Computed values

crystal, symmetry, system, functional, remark, electron band mass [m₀], lab value
ordered Ga0.75Al0.25N, "Pm, monoclinic", -1% biaxial strain in the (001) plane, revTPSS, -, 0.19, -
K6Si2O7, P21/c, +3% biaxial strain in the (100) plane, r²SCAN, -, 0.48, -
Na2MgSiO4, "C222_1, orthorhombic", on the lattice of Na2CdSiO4, r²SCAN, -, 0.46, -
Sn2Ge3SiN8, "Pm, monoclinic", +1% biaxial strain in the (001) plane, GGA-PBE, -, 0.21, -
ordered HgBr0.5I0.5, "I4mm, tetragonal", +1% biaxial strain in the (110) plane, r²SCAN, -, 0.31, -
Mg3ZnS3Se, "Pmm2, orthorhombic", -1% biaxial strain in the (001) plane, GGA-PBEsol, -, 0.22, -
Ba2TiPbO6, "P4/mmm, tetragonal", -, AM05, -, 0.29, -
PbBeS2, "P3m1, trigonal", -, GGA-PBEsol, -, 0.47, -
LaYO3 (lanthanum yttriate), "C2/m, monoclinic", -1% biaxial strain in the (001) plane, mBJ, -, 3.01, -
GaAl5As6, "Pmm2, orthorhombic", +1% uniaxial strain along [010], LDA, -, 0.31, -
ordered GaSe0.75S0.25, "P3m1, trigonal", "+2% uniaxial strain along [1-100], other dimensions held", PBE+D3(BJ), -, 0.12, -
C (carbon), "Ia-3, cubic", -1.2% biaxial strain in the (110) plane, rSCAN, -, 0.42, "unstrained C (diamond, Fd-3m): electron mass = 0.386 m_e (single crystal, conductivity, time-resolved cyclotron resonance)"
Cd3SSe2, "Cm, monoclinic", -1% uniaxial strain along [001], GGA-PBEsol, -, 0.07, -
Sc2InGaO6, "P-3m1, trigonal", -, rev-vdW-DF2, -, 0.30, -
CaZrCSe, "P3m1, trigonal", -, vdW-DF, doubtful, 4.69, -
MgZn4S4Se, R3m, +1.5% biaxial strain in the (10-10) plane, PBEsol+D3, -, 0.17, -
Sn2PF, "Pmn2_1, orthorhombic", -, rev-vdW-DF2, -, 0.21, -
W2Mo2S7Se, Pm, -, PBE+D3(BJ), -, 0.63, -
CaGa2PbO6, "R-3, rhombohedral", at 3 GPa, GLLB-SC, -, 0.50, -
SnCSi2O8, "C2, monoclinic", "+3% biaxial strain in the (010) plane, other dimensions held", PBE+D3(BJ), -, 0.73, -
In4Ga2Se5S, -, "atomically thin sheet, -1.5% biaxial strain in its plane", PBE+D3, -, 0.21, -
Hf3SnO8, "Pmm2, orthorhombic", -, GGA-PBE, -, 0.45, -
ZrSiC2, P63mc, -, revPBE, -, 0.66, -
ordered Hf0.5Zr0.5S2, -, "atomically thin sheet, +3% uniaxial strain in its plane, at right angles to a shortest lattice vector, other dimensions held", GLLB-SC, doubtful, 0.53, -